compound, space group, system, functional, remark, result
PdSi, "P2_13, no. 198", -, MACE-MPA-0 (machine-learned potential), -, shear modulus (Hill average) 23.29 GPa; Young's modulus (Hill average) 65.48 GPa; elastic constant C11 139.4 GPa; elastic constant C12 104.0 GPa; elastic constant C44 27.98 GPa
TiSi2-type TiGe2, -, -, PW91, -, density of states within about 0.2 eV of the Fermi level 0.366 states/eV per atom
PbGeC2, "P-4m2, no. 115", [110] axis strained uniaxially by +1%, DFT-PBE, without LO-TO splitting, top optical phonon 610 cm-1
Pb2TiMnO6, "P4/mmm, no. 123", "-2.4% strain along [110], no Poisson relaxation", DFT (LDA), -, net moment 0.30 μB/atom